Computed values

formula, space group, case, theory, remark, result
Al10Co8CuIr, "P2/m, monoclinic", -, LDA, -, electronic DOS in a window of about ±0.4 eV centered on the Fermi energy 0.474 states/eV per atom
As2AuBaPt, "Cmme, orthorhombic", "Rb(Ba) center, 1-in-6 replacement", PBEsol, -, energy of substitution 2.3 eV
NO3Zr12, "P312, trigonal", -, vdW-DF3-opt1, -, calculated E_gap 0.0 eV
Ca2ZnSi2O7, P-421m, "Al substituting for Zn, 1 in 4", OFR2, doubtful: it includes the strain energy of another functional's geometry, energy of substitution -1.3 eV
As3Ga5In3P5, "Pmm2, orthorhombic", -, DSH, -, calculated largest Eg near the Fermi energy 1.475 eV; calculated energy gap between occupied and unoccupied states 1.475 eV
YLuInSc3Pd6, Imm2, -, optB88-vdW, doubtful: it includes the strain energy of another functional's geometry, enthalpy of mixing ΔH_mix from the Immm end members YLu2Sc3Pd6 and YIn2Sc3Pd6 5.153 meV atom⁻¹
L21 Fe2MnSi, -, -, r2SCAN, -, electronic DOS in a window of about ±0.4 eV centered on the Fermi energy 0.722 states/eV per atom; DOS spin polarization near EF 93.95 %; largest local magnetic moment (spin contribution) 2.831 Bohr magnetons
alpha-CrO4Sr2, -, "(001) surface, d_slab = 12.6 Å", LDA, -, WF 2.7 eV